Q: What does r2SCAN with the gap of HSE06, with independent particles give for trigonal Hf2ON2 (No. 165)?
A: The 365 nm k value of the film is 0.00 and the n_film(365 nm) is 2.95.